First-principles data

At the a dielectric-dependent hybrid + spin-orbit coupling level, SrZr0.5Hf0.5O3/Ba0.5Ca0.5Sn0.75Ti0.25O3 on Sr0.5Pb0.5SnO3(001) (remark: this method failed a lab check: barrier for electrons) shows a barrier height for electrons going from SrZr0.5Hf0.5O3 to Ba0.5Ca0.5Sn0.75Ti0.25O3 of -1.36 eV.
According to HSE06 + spin-orbit coupling, the GaAs1−xSbx (x = 0.4375)–In0.5625Al0.3125Ga0.125As heterointerface (substrate: InP(001)) has a barrier height for electrons going from GaAs0.5625Sb0.4375 to In0.5625Al0.3125Ga0.125As of -0.134 eV, a barrier height for holes going from GaAs0.5625Sb0.4375 to In0.5625Al0.3125Ga0.125As of 0.512 eV, a calculated bandgap of GaAs0.5625Sb0.4375 of 0.690 eV and a calculated bandgap of In0.5625Al0.3125Ga0.125As of 1.07 eV.
According to HSE06 + spin-orbit coupling, the In0.3125Ga0.6875As0.75Sb0.25–Al0.5Ga0.5As0.4375Sb0.5625 heterointerface (substrate: InP(001)) has a barrier height for electrons going from In0.3125Ga0.6875As0.75Sb0.25 to Al0.5Ga0.5As0.4375Sb0.5625 of 0.851 eV, a barrier height for holes going from In0.3125Ga0.6875As0.75Sb0.25 to Al0.5Ga0.5As0.4375Sb0.5625 of 0.0421 eV, a calculated bandgap of In0.3125Ga0.6875As0.75Sb0.25 of 0.495 eV and a calculated bandgap of Al0.5Ga0.5As0.4375Sb0.5625 of 1.39 eV.
At the HSE06 + spin-orbit coupling level, In0.8125Ga0.1875As/InAs on In0.875Al0.125As(001) shows a barrier height for electrons going from In0.8125Ga0.1875As to InAs of -0.0282 eV, a barrier height for holes going from In0.8125Ga0.1875As to InAs of -0.0145 eV, a calculated bandgap of In0.8125Ga0.1875As of 0.351 eV and a calculated bandgap of InAs of 0.308 eV.
According to HSE06 + spin-orbit coupling, the CdTe–Zn0.125Mg0.875S0.0625Te0.9375 heterointerface (substrate: CdTe(001)) has a barrier height for electrons going from CdTe to Zn0.125Mg0.875S0.0625Te0.9375 of 0.853 eV, a barrier height for holes going from CdTe to Zn0.125Mg0.875S0.0625Te0.9375 of 0.513 eV, a calculated bandgap of CdTe of 1.27 eV and a calculated bandgap of Zn0.125Mg0.875S0.0625Te0.9375 of 2.63 eV.
According to HSE06 + spin-orbit coupling, the InxGa1−xAs (x = 0.9375)–Al0.6875Ga0.3125As0.375Sb0.625 heterointerface (substrate: In0.875Al0.125As(001)) has a barrier height for electrons going from In0.9375Ga0.0625As to Al0.6875Ga0.3125As0.375Sb0.625 of 1.22 eV, a barrier height for holes going from In0.9375Ga0.0625As to Al0.6875Ga0.3125As0.375Sb0.625 of -0.187 eV, a calculated bandgap of In0.9375Ga0.0625As of 0.322 eV and a calculated bandgap of Al0.6875Ga0.3125As0.375Sb0.625 of 1.35 eV.
According to HSE06 + spin-orbit coupling, the AlAs1−xPx (x = 0.5625)–MgS heterointerface (substrate: GaAs(110)) (remark: this method failed a lab check: barrier for electrons) has a barrier height for electrons going from AlAs0.4375P0.5625 to MgS of 0.391 eV.
At the HSE06 + spin-orbit coupling level, the InxGa1−xAs (x = 0.5625)–Al0.625Ga0.375As0.5625Sb0.4375 heterointerface (substrate: In0.375Al0.625As(001)) shows a barrier height for electrons going from In0.5625Ga0.4375As to Al0.625Ga0.375As0.5625Sb0.4375 of 0.967 eV, a barrier height for holes going from In0.5625Ga0.4375As to Al0.625Ga0.375As0.5625Sb0.4375 of -0.0697 eV, a calculated bandgap of In0.5625Ga0.4375As of 0.625 eV and a calculated bandgap of Al0.625Ga0.375As0.5625Sb0.4375 of 1.52 eV.
At the HSE06 + spin-orbit coupling level, Si0.59375Ge0.40625/Si on Si0.75Ge0.25(001) shows a barrier height for electrons going from Si0.59375Ge0.40625 to Si of -0.296 eV, a barrier height for holes going from Si0.59375Ge0.40625 to Si of 0.306 eV, a calculated bandgap of Si0.59375Ge0.40625 of 0.951 eV and a calculated bandgap of Si of 0.961 eV.
According to HSE06 + spin-orbit coupling, the Ge–Si1−xGex (x = 0.25) heterointerface (substrate: Ge(110)) has a barrier height for electrons going from Ge to Si0.75Ge0.25 of -0.305 eV, a barrier height for holes going from Ge to Si0.75Ge0.25 of 0.432 eV, a calculated bandgap of Ge of 0.716 eV and a calculated bandgap of Si0.75Ge0.25 of 0.843 eV.
At the HSE06 + spin-orbit coupling level, the InxGa1−xN (x = 0.125)–GaN heterointerface (substrate: Al0.5Ga0.5N(0001)) shows a barrier height for electrons going from In0.125Ga0.875N to GaN of 0.385 eV, a calculated bandgap of In0.125Ga0.875N of 2.74 eV and a calculated bandgap of GaN of 3.29 eV.
According to HSE06 + spin-orbit coupling, the Hg0.6875Zn0.3125Se0.125Te0.875–Zn0.125Cd0.125Mg0.75S0.125Te0.875 heterointerface (substrate: CdTe(001)) has a barrier height for electrons going from Hg0.6875Zn0.3125Se0.125Te0.875 to Zn0.125Cd0.125Mg0.75S0.125Te0.875 of 1.42 eV, a barrier height for holes going from Hg0.6875Zn0.3125Se0.125Te0.875 to Zn0.125Cd0.125Mg0.75S0.125Te0.875 of 0.766 eV, a calculated bandgap of Hg0.6875Zn0.3125Se0.125Te0.875 of 0.0683 eV and a calculated bandgap of Zn0.125Cd0.125Mg0.75S0.125Te0.875 of 2.26 eV.
At the HSE06 + spin-orbit coupling level, the InAs–In0.125Al0.4375Ga0.4375As0.25Sb0.75 heterointerface (substrate: InP(001)) shows a barrier height for electrons going from InAs to In0.125Al0.4375Ga0.4375As0.25Sb0.75 of 1.16 eV, a barrier height for holes going from InAs to In0.125Al0.4375Ga0.4375As0.25Sb0.75 of -0.380 eV, a calculated bandgap of InAs of 0.319 eV and a calculated bandgap of In0.125Al0.4375Ga0.4375As0.25Sb0.75 of 1.10 eV.
At the HSE06 + spin-orbit coupling level, the GaAs1−xSbx (x = 0.625)–AlAs heterointerface (substrate: AlAs0.875Sb0.125(001)) shows a barrier height for electrons going from GaAs0.375Sb0.625 to AlAs of -0.106 eV, a barrier height for holes going from GaAs0.375Sb0.625 to AlAs of 1.28 eV, a calculated bandgap of GaAs0.375Sb0.625 of 0.727 eV and a calculated bandgap of AlAs of 1.90 eV.
At the HSE06 + spin-orbit coupling level, the Si–Si1−xGex (x = 0.6875) heterointerface (substrate: Si0.6875Ge0.3125(001)) shows a barrier height for electrons going from Si to Si0.3125Ge0.6875 of 0.441 eV, a barrier height for holes going from Si to Si0.3125Ge0.6875 of -0.557 eV, a calculated bandgap of Si of 0.918 eV and a calculated bandgap of Si0.3125Ge0.6875 of 0.802 eV.
At the a dielectric-dependent hybrid + spin-orbit coupling level, the SrGeO3–AgTaO3 heterointerface (substrate: SrTiO3(001)) (remark: this method failed a lab check: barrier for electrons) shows a barrier height for electrons going from SrGeO3 to AgTaO3 of 1.49 eV.
At the HSE06 + spin-orbit coupling level, the InAs–GaAs1−xSbx (x = 0.75) heterointerface (substrate: InP(001)) shows a barrier height for electrons going from InAs to GaAs0.25Sb0.75 of 0.790 eV, a barrier height for holes going from InAs to GaAs0.25Sb0.75 of -0.475 eV, a calculated bandgap of InAs of 0.319 eV and a calculated bandgap of GaAs0.25Sb0.75 of 0.634 eV.
At the HSE06 + spin-orbit coupling level, InAs0.1875P0.8125/In0.375Al0.625As on InP(001) shows a barrier height for electrons going from InAs0.1875P0.8125 to In0.375Al0.625As of 0.495 eV, a barrier height for holes going from InAs0.1875P0.8125 to In0.375Al0.625As of -0.0509 eV, a calculated bandgap of InAs0.1875P0.8125 of 1.17 eV and a calculated bandgap of In0.375Al0.625As of 1.61 eV.
According to HSE06 + spin-orbit coupling, the InxGa1−xAs (x = 0.5)–InxGa1−xAs (x = 0.25) heterointerface (substrate: In0.25Al0.75As(001)) has a barrier height for electrons going from In0.5Ga0.5As to In0.25Ga0.75As of 0.0726 eV, a barrier height for holes going from In0.5Ga0.5As to In0.25Ga0.75As of 0.0610 eV, a calculated bandgap of In0.5Ga0.5As of 0.727 eV and a calculated bandgap of In0.25Ga0.75As of 0.860 eV.
According to HSE06 + spin-orbit coupling, the InAs–Al0.5625Ga0.4375P0.0625Sb0.9375 heterointerface (substrate: InP(001)) has a barrier height for electrons going from InAs to Al0.5625Ga0.4375P0.0625Sb0.9375 of 1.08 eV, a barrier height for holes going from InAs to Al0.5625Ga0.4375P0.0625Sb0.9375 of -0.419 eV, a calculated bandgap of InAs of 0.319 eV and a calculated bandgap of Al0.5625Ga0.4375P0.0625Sb0.9375 of 0.984 eV.
According to HSE06 + spin-orbit coupling, the Ge–ZnS1−xSex (x = 0.75) heterointerface (substrate: GaAs(110)) (remark: this method failed a lab check: barrier for electrons) has a barrier height for electrons going from Ge to ZnS0.25Se0.75 of 0.0279 eV.
At the HSE06 + spin-orbit coupling level, the ZnTe–MgSe heterointerface (substrate: CdSe0.875Te0.125(001)) shows a barrier height for electrons going from ZnTe to MgSe of -0.181 eV, a barrier height for holes going from ZnTe to MgSe of 1.59 eV, a calculated bandgap of ZnTe of 1.89 eV and a calculated bandgap of MgSe of 3.30 eV.
According to HSE06 + spin-orbit coupling, the GaN–InxAl1−xN (x = 0.125) heterointerface (substrate: ZnO(10−10)) has a barrier height for electrons going from GaN to In0.125Al0.875N of 0.533 eV, a calculated bandgap of GaN of 3.05 eV and a calculated bandgap of In0.125Al0.875N of 3.97 eV.
At the HSE06 + spin-orbit coupling level, the In0.5625Al0.1875Ga0.25As–In0.3125Al0.6875As0.9375Sb0.0625 heterointerface (substrate: InP(001)) shows a barrier height for electrons going from In0.5625Al0.1875Ga0.25As to In0.3125Al0.6875As0.9375Sb0.0625 of 0.569 eV, a barrier height for holes going from In0.5625Al0.1875Ga0.25As to In0.3125Al0.6875As0.9375Sb0.0625 of 0.133 eV, a calculated bandgap of In0.5625Al0.1875Ga0.25As of 0.882 eV and a calculated bandgap of In0.3125Al0.6875As0.9375Sb0.0625 of 1.58 eV.
According to HSE06 + spin-orbit coupling, the In0.4375Ga0.5625As0.1875P0.8125–InxAl1−xP (x = 0.1875) heterointerface (substrate: GaAs(001)) has a barrier height for electrons going from In0.4375Ga0.5625As0.1875P0.8125 to In0.1875Al0.8125P of -0.196 eV, a barrier height for holes going from In0.4375Ga0.5625As0.1875P0.8125 to In0.1875Al0.8125P of 0.494 eV, a calculated bandgap of In0.4375Ga0.5625As0.1875P0.8125 of 1.74 eV and a calculated bandgap of In0.1875Al0.8125P of 2.04 eV.
At the HSE06 + spin-orbit coupling level, the GaAs1−xSbx (x = 0.6875)–AlAs heterointerface (substrate: In0.25Ga0.75As(001)) shows a barrier height for electrons going from GaAs0.3125Sb0.6875 to AlAs of -0.157 eV, a barrier height for holes going from GaAs0.3125Sb0.6875 to AlAs of 1.27 eV, a calculated bandgap of GaAs0.3125Sb0.6875 of 0.727 eV and a calculated bandgap of AlAs of 1.84 eV.
According to HSE06 + spin-orbit coupling, the Al0.0625Ga0.9375As0.5625Sb0.4375–In0.5Al0.0625Ga0.4375As heterointerface (substrate: In0.375Al0.625As(110)) has a barrier height for electrons going from Al0.0625Ga0.9375As0.5625Sb0.4375 to In0.5Al0.0625Ga0.4375As of -0.396 eV, a barrier height for holes going from Al0.0625Ga0.9375As0.5625Sb0.4375 to In0.5Al0.0625Ga0.4375As of 0.350 eV, a calculated bandgap of Al0.0625Ga0.9375As0.5625Sb0.4375 of 0.852 eV and a calculated bandgap of In0.5Al0.0625Ga0.4375As of 0.806 eV.
At the HSE06 + spin-orbit coupling level, In0.6875Ga0.3125As/In0.1875Al0.8125As0.9375Sb0.0625 on In0.75Al0.25As(001) shows a barrier height for electrons going from In0.6875Ga0.3125As to In0.1875Al0.8125As0.9375Sb0.0625 of 0.935 eV, a barrier height for holes going from In0.6875Ga0.3125As to In0.1875Al0.8125As0.9375Sb0.0625 of 0.172 eV, a calculated bandgap of In0.6875Ga0.3125As of 0.405 eV and a calculated bandgap of In0.1875Al0.8125As0.9375Sb0.0625 of 1.51 eV.
In the lab, the interface of GaN with AlN shows a conduction band offset of 2.1 eV (AlN's edge is the higher). At the HSE06 + spin-orbit coupling level, the GaN–AlN heterointerface (substrate: AlN(0001)) shows a barrier height for electrons going from GaN to AlN of 1.42 eV, a calculated bandgap of GaN of 3.32 eV and a calculated bandgap of AlN of 5.64 eV.
At the HSE06 + spin-orbit coupling level, the GaSb–InxAl1−xAs (x = 0.8125) heterointerface (substrate: In0.125Al0.875Sb(001)) shows a barrier height for electrons going from GaSb to In0.8125Al0.1875As of -0.567 eV, a barrier height for holes going from GaSb to In0.8125Al0.1875As of 0.554 eV, a calculated bandgap of GaSb of 0.369 eV and a calculated bandgap of In0.8125Al0.1875As of 0.356 eV.
According to HSE06 + spin-orbit coupling, In0.5Al0.125Ga0.375As/In0.625Al0.375P on InP(001) has a barrier height for electrons going from In0.5Al0.125Ga0.375As to In0.625Al0.375P of 0.682 eV, a barrier height for holes going from In0.5Al0.125Ga0.375As to In0.625Al0.375P of 0.431 eV, a calculated bandgap of In0.5Al0.125Ga0.375As of 0.825 eV and a calculated bandgap of In0.625Al0.375P of 1.94 eV.
According to HSE06 + spin-orbit coupling, the GaN–InxAl1−xN (x = 0.125) heterointerface (substrate: GaN(0001)) has a barrier height for electrons going from GaN to In0.125Al0.875N of 0.652 eV, a calculated bandgap of GaN of 3.22 eV and a calculated bandgap of In0.125Al0.875N of 4.34 eV.